When the reaction Si-H* + Al(iBu)3 → Si-Al(iBu)2* + isobutane (ligand exchange on a hydrogen-ended surface) on Si(100)-(2×1), with one H on each dimer atom (1.18 nm² cell) is calculated with RPBE//r2SCAN+rVV10 (remark: not checked against measurements; crowded by its periodic images), the E(TS) − E(adsorbed reactants) is 1.03 eV, the energy of the transition state with respect to the infinitely separated reactants is 1.65 eV, the reverse barrier height measured from the adsorbed product state is 1.64 eV and the overall energy barrier including desorption (largest rise from any state to a subsequent one) is 1.65 eV. We ran RPBE//rev-vdW-DF2 on the reaction HCOOH* → HCO* + OH* on Ru(0001) precovered with 2.5 acac per nm² (1.59 nm² cell, acac: acetylacetonate) (remark: an adsorbed state may be short-lived; the top lies below the separated reactants or products) and found that its transition-state energy relative to the separately adsorbed products is 0.66 eV. We ran HISS on V_OH defect (one H inside an O vacancy) in a-In-Al-Zn-O with In:Al:Zn = 3:1:2 (Fermi level at the conduction band minimum, against ½O2 and ½H2) (remark: a learned potential made the glass; not checked against measurements; some of its traps are shallow in r2SCAN, and may ionise in a larger cell; at some sites another trap is over 1 eV lower) and found that its SD of E_form over sites (charge state -1) is 0.74 eV. When an Al–W defect pair (Al_Hf–W_Hf) in m-hafnium(IV) oxide (charge -1, spin 1, about C1 symmetry, nucleus: W with 7 O at 2.04 to 2.20 Å, part of the defect and with the most spin) is calculated with DD-PBE0 on HSE06 geometries (remark: transition-metal guests' couplings missed their lab check; the orbital term is left out, and may be large; the isotropic part lacks core polarization), the anisotropic ¹⁸³W hyperfine coupling constant b (A∥ = a + 2b) is -9.58 MHz. We ran r2SCAN+rVV10 on the reaction Si-N + HBr → Si-Br + H-N of one molecule with one Si-N bond in silicon-rich amorphous SiN:H containing 13 at.% hydrogen (modeled as Si52N56H16) (at one 1.82 Å bond picked as typical, with the attacked Si bonded to 3 N and 1 Si, and the leaving N to 3 Si at angles of 104° and 113° to the bond) (remark: the glass is a bond-switching model; the molecule falls apart with no barrier; the attacked bond doesn't fully break) and found that its ZPE-corrected minus uncorrected reaction energy (both measured from the free gas and the empty glass) is 0.17 eV. We ran r2SCAN molecular dynamics on the recoil ejection of GaCl from the surface of initially clean a-InGaZnO4 carrying 7.7 HCl per square nanometre (kick along the outward normal to the group GaCl as a whole with ligands that it shared with its neighbours, which has 3 Ga-O, 1 Ga-Cl and 1 Cl-Zn bonds to the surface and whose Ga lies 4.11 Å below the highest atom, 1.16 nm² cell at 0 K, one trajectory after a recoil of 12.54 eV, the departing fragment being the kicked atoms with any ligands that hung on them, less any that have broken away) (remark: may be off, as the trajectory didn't conserve energy well; a learned potential made the glass) and found that its m_sph of the departing fragment at t = 111.8 fs is 0.00 μ_B, its m_sph of the departing fragment at t = 137.9 fs is 0.00 μ_B, its m_sph of the departing fragment at t = 172.87 fs is 0.00 μ_B, its m_sph of the departing fragment at t = 219.51 fs is 0.00 μ_B, its m_sph of the departing fragment at t = 272.73 fs is 0.00 μ_B and its m_sph of the departing fragment at t = 328.76 fs is 0.00 μ_B. When a single adatom of Mn at a step of type A (square microfacet) on Cu(111) is calculated with transition-state theory on PBEsol with r2SCAN+rVV10's prefactor (remark: the same calculation in r2SCAN+rVV10 missed its lab check on barriers), the single-path hop rate of a step-attached adatom along the step foot at 25 °C is 6.2e+07 s⁻¹, the single-path hop rate of a step-attached adatom along the step foot at 100 °C is 5.5e+08 s⁻¹, the single-path hop rate of a step-attached adatom along the step foot at 250 °C is 6.5e+09 s⁻¹ and the single-path hop rate of a step-attached adatom along the step foot at 400 °C is 2.6e+10 s⁻¹. When S on O's site next to interstitial Li in α-quartz SiO2 in P3221 (net spin 0 μB at charge +1 and 1 μB at charge 0) is calculated with DFT (r2SCAN) (remark: a lower electronic state was found; one charge is never the lowest (negative U); the pair isn't bound at some charges; one vibration describes it poorly; from an extrapolated curve; such values missed their lab check), the Huang–Rhys factor S for relaxation in charge state 0 from the geometry of charge state +1 is 86. We ran DFT (r2SCAN) on B-site Fe in the core of the 30° B-core Shockley partial in boron monoarsenide (BAs) in F-43m (Burgers vector 1/6⟨112⟩, line along ⟨110⟩, glide plane (111), core structure: glide set, with its core atoms paired along the line, one defect per 13.5 Å of line) (remark: this method missed its lab check in Si; the clean dislocation would itself be charged; an electronic state is unsure) and found that its binding energy to the dislocation (positive = attractive) for a mid-gap Fermi level, charge state 0 at the core and -1 in the bulk is 1.12 eV. When Sb on Ga's site in zinc-blende GaSb in F-43m (charge +2, atom: Sb with 4 Sb at 2.85 Å, part of the defect) is calculated with DFT (r2SCAN), the QTAIM atomic charge of Sb in the ground state is 0.03 e and the change in Sb Bader charge relative to the perfect crystal is 0.34 e. When a surface In atom (bonded to 3 P, and to O of the adsorbate; 0.5 Å below the adsorbate-free surface's top heavy atom; one of 2 alike) beside intact adsorbed MoO2Cl2 on clean InP(110) slab (coverage 0.68 per nm²) is calculated with r2SCAN+rVV10, the smallest bond length d(In–P) is 2.52 angstrom, the maximum bond distance r_max(In–P) is 2.54 angstrom and the surface–adsorbate In–O bond length is 2.36 angstrom. We ran ωB97M-V//ωB97X-D3(BJ) on the product-side complex along the gas-phase abstraction path from IrCl3 + SiCl3 to IrCl2 + SiCl4 (quartet) (remark: not checked against measurements; strong spin-orbit coupling is left out) and found that its H_rel (298 K, separated reactants as zero) is -250.4 kJ/mol. When SiH2Cl2* → SiH2Cl* + Cl* on Si-terminated C54-TiSi2(111) with preadsorbed CH3CH(CH3)O at 4.4 nm⁻² (1.36 nm² cell) is calculated with rev-vdW-DF2 (remark: this method missed its lab check on clean surfaces' barriers; the surface itself rearranges; the layer rearranges into a lower form than its reference; an adsorbed state may be short-lived; the layer has a lower arrangement that the search missed; counts from the reactant's rearranged layer; the top may be too high, as its layer is in a higher form than the reactant's; the search may have missed a lower arrangement of the layer; getting through the layer probably has a higher barrier), the activation energy from the adsorbed reactant is 1.24 eV. When an In atom (neighbours O at 2.05, 2.10, 2.12, 2.19 and 2.28 Å; nearest metal Ga at 3.05 Å; 2.29 Å from the defect) at an O vacancy with one H 3.7 Å away (charge 0; as H on metal; the missing O was bonded to 3 Ga; the metals nearest to the vacant site are Ga at 1.7 Å, In at 2.2 Å, In at 2.3 Å, In at 3.0 Å and Ga at 3.4 Å) in amorphous In-Ga oxide (In:Ga = 1:2) is calculated with DFT (r2SCAN) (remark: a learned potential made the glass; this form is never the stable one in HSE06), the s-orbital spin population in the atom's PAW sphere is 0.006 electrons, the p-orbital spin population in the atom's PAW sphere is 0.005 electrons and the l = 2 spin population in the atom's PAW augmentation sphere is 0.005 electrons. When the recoil ejection of Cl from the surface of Si0.5Ge0.5(100)-(2×1), with one H on each dimer atom, then modified (added HCl: 2.4 per nm²) (kick along the outward normal to the Cl atom, which has 1 Cl-Si bond to the surface and is outermost, 1.22 nm² cell at 0 K) is calculated with DFT (r2SCAN) (remark: not checked against measurements), the unrelaxed removal energy of neutral Cl (all atoms fixed) is 4.44 eV. We ran DFT (r2SCAN) on an In atom (with a share of the trapped electrons; neighbours O at 2.14, 2.25, 2.35, 2.54 and 2.54 Å; nearest metal Ga at 2.70 Å; 3.58 Å from the defect) at interstitial H (charge -1; as a hydroxyl; nearest metals Zn at 2.5 Å, Zn at 2.5 Å, Ga at 2.6 Å, Ga at 2.6 Å and Ga at 2.9 Å) in a-InGaZnO (In:Ga:Zn = 1:2:1) (remark: not checked against measurements; a learned potential made the glass; metals trap two of the electrons, and in HSE06 such forms are almost never as stable as charge +1; includes a lasting rearrangement of the glass; without the cell's charged background, about 0.2 eV higher per unit of positive charge; with the core hole its sign may differ) and found that its initial-state indium 1s core-electron binding energy minus its mean value in the film without defects is 0.39 eV and its initial-state ΔBE(In 1s) vs. the same atom without the defect is 0.30 eV. We ran rev-vdW-DF2//r2SCAN+rVV10 on the reaction H2(g) + CH3* → H* + CH4(g) (exchange with a surface group; the molecule's H atom bonds to the surface group's C atom, and the rest of the molecule stays on the surface) at a surface Al atom on otherwise clean AlAs(110) (a neighbouring As bears H, 1.36 nm² cell) (remark: not checked against measurements) and found that its surface reaction barrier from the adsorbed reactant, E_act is 1.13 eV, its TS energy vs. separated reactants is 1.06 eV, its reverse reaction barrier relative to the adsorbed product state is 1.12 eV and its overall energy barrier including desorption (largest rise from any state to a later one) is 1.13 eV. When GaMe3 adsorbed on β-Si3N4(0001) with 6.0 Cl and 6.0 NH per nm² (coverage 0.67 per nm², reacted: split into GaC2H6Cl (with Cl from the surface, unbound) and CH3 (on Si), 1 Ga-C bond opened) is calculated with RPBE-D3//r2SCAN+rVV10 (remark: not checked against measurements; other products may be lower), the reactive adsorption energy relative to the gas-phase molecule (negative = exothermic) is -0.96 eV. When adsorbed CH2CH(CH)O on Ir(100) is calculated with RPBE//rev-vdW-DF2 (remark: the same calculation in rev-vdW-DF2 missed its lab check), the E_f [CH4(g)/H2O(g)/H2(g) reference] is 3.98 eV. We ran DD-PBE0 on r2SCAN geometries on Au_i in amorphous Si2N2O (mean over cells' lowest sites) (remark: not checked against measurements; a learned potential made the glass) and found that its (+1/−1) transition level above the valence band is 2.78 eV. When the nearest metal to an H on metal at an O vacancy holding two H (charge 0) in amorphous In-Ga-O with In:Ga = 1:1 is calculated with DFT (r2SCAN) (remark: such values missed their lab check; a learned potential made the glass; some sites include a lasting rearrangement of the glass), the mean absolute ⁷¹Ga quadrupolar coupling constant C_Q over 9 sites where that atom is Ga is 19.7 MHz, the lower end of the range of unsigned ⁷¹Ga quadrupole couplings C_Q at 9 such gallium sites is 12.5 MHz, the maximum absolute ⁷¹Ga quadrupolar coupling constant C_Q among 9 sites where that atom is Ga is 31.2 MHz, the SD (1σ) of absolute ⁷¹Ga C_Q values (9 Ga sites) is 5.6 MHz, the mean ⁷¹Ga NQCC magnitude C_Q, averaged over the 6 sites bonded to 3 O and 1 H is 18.7 MHz and the mean ⁷¹Ga NQCC magnitude C_Q, averaged over the 3 sites bonded to 4 O and 1 H is 21.7 MHz. We ran PBEsol ΔSCF on r2SCAN+rVV10 geometries on a surface Al atom (bonded to 5 O, and to Cl of the adsorbate; 1.6 Å below the adsorbate-free surface's top heavy atom) beside reacted SiH2Cl2 (split into ClH2Si (on O) and Cl (on Al)) on α-Al2O3 with a hydroxylated (1-102) facet carrying terminal OH at 4.1 nm⁻² and bridged OH at 4.1 nm⁻² (coverage 0.82 per nm²) (remark: its lab check passed, but had no case like this; other products may be lower) and found that its ΔBE(Al 2p3/2) vs. the substrate peak is 0.31 eV. We ran DFT (r2SCAN) on an O atom (bonded to 3 In and 1 Zn; to 4 In and 1 Zn without the defect; 3.01 Å from the defect) at an O vacancy (charge 0; the missing O was bonded to 2 In and 2 Zn; nearest metals Zn at 1.5 Å, In at 1.9 Å, In at 2.0 Å, Zn at 2.9 Å and Zn at 3.5 Å) in a-InGaZnO (In:Ga:Zn = 5:1:3) (remark: not checked against measurements; a learned potential made the glass; the structure isn't a minimum in HSE06; with the core hole its sign may differ) and found that its initial-state oxygen 1s core-electron binding energy minus its mean value in the film without defects is -0.14 eV and its initial-state ΔBE(O 1s) vs. the same atom without the defect is 0.06 eV. When the reaction Sr* + 2 F* + 2 CO(g) → Sr vacancy + SrF2(CO)2(g) at a top Sr atom (originally bonded to 7 F) on SrF2 surface with (111) orientation (1.29 nm² cell) is calculated with HSE06-D3(BJ)//r2SCAN+rVV10 (remark: not checked against measurements), the overall ΔE per removed atom is 6.06 eV. We ran rev-vdW-DF2 on HN(CH3)2 adsorbed on Al/Cu-terminated η2-CuAl(001) (axes b < c < a) and found that its d_min(N–Al), adsorbate N to surface Al is 2.08 angstrom and its length of the C–N bond in the adsorbed state is 1.48 angstrom. When CH3N(CH2)CH2* → CH2N(CH2)CH2* + H* on Pt(111) is calculated with rev-vdW-DF2 (remark: this method missed its lab check), the activation energy from the adsorbed reactant is 0.68 eV. When the reaction B(CH3)3(g) → B(CH3)2* + CH3* (dissociative adsorption) at the two atoms of one dimer (bare C and bare C) on otherwise H-terminated diamond(001)-(2×1) surface (1.01 nm² cell) is calculated with r2SCAN+rVV10, the ZPE(TS) − ZPE(adsorbed state) is 0.04 eV, the zero-point energy correction to the transition-state energy relative to the separated reactants is 0.08 eV, the ZPE correction to the adsorption energy of the unreacted adsorbed state is 0.04 eV and the ZPE(product) − ZPE(separated reactants) is 0.19 eV. We ran PBEsol on HSE06 geometries on Ag on Zn's site next to Li on Zn's site in wurtzite ZnO in P63mc (charge 0, spin 1, about Cs symmetry, nucleus: Zn with 4 O at 1.96 to 1.98 Å, 3.28 Å from the atom with the most spin, mean of 2 alike) (remark: the isotropic part lacks core polarization) and found that its a_iso(⁶⁷Zn) is -5.33 MHz and its b(⁶⁷Zn) (hyperfine convention A∥ = a + 2b) is -0.75 MHz. We ran ωB97M-V/C-PCM//B3LYP-D4 on OH⁻ attack on a SiF3-NHSi(CH3)3 cluster representing SiCN with Si–N bond rupture in aqueous medium (3 further explicit waters, etchant at 1 mol/L, associative path) (remark: this method missed its lab check) and found that its G_rel of the 4th TS (Si–N bond-breaking step, 25 °C, separated reactants as reference) is -30.7 kJ/mol and its product-complex free energy at 25 °C, referenced to the free reactants is -91.2 kJ/mol. We ran RPBE//r2SCAN+rVV10 on the reaction SiH2Br2(g) → SiH2Br* + Br* (dissociative adsorption) at two bonded surface atoms (bare Ge and bare Ge) on otherwise hydrogen-terminated Ge(110) surface (1.36 nm² cell) (remark: not checked against measurements) and found that its E_ads before reaction (negative = bound) is 0.23 eV and its ΔE_rxn from the separated reactants to the product is -0.65 eV. When hafnium at the Σ5 (210)[001] symmetric tilt grain boundary in fcc rhodium (substituting for Rh 2.8 Å from the boundary plane, one solute atom per 0.81 nm²) is calculated with DFT (r2SCAN) (remark: this method missed its lab check), the dopant or impurity segregation energy, bulk Rh substitutional site as zero (negative if trapped) is -0.18 eV. When an In atom (bonded to 5 O; 3.94 Å from the defect) at an O vacancy (charge +2; the missing O was bonded to 4 In; nearest metals In at 1.8 Å, In at 2.4 Å, In at 2.9 Å, In at 3.0 Å and Zn at 3.2 Å) in amorphous In-Zn-O with In:Zn = 5:1 is calculated with DFT (r2SCAN) (remark: such values missed their lab check, which had only other elements; a learned potential made the glass), the C_Q(¹¹⁵In) is -273 MHz and the ηQ is 0.61.